ordered Sn0.4Ge0.3Si0.3 [R3m] by HSE06 => volume per atom 26.6 Å^3/atom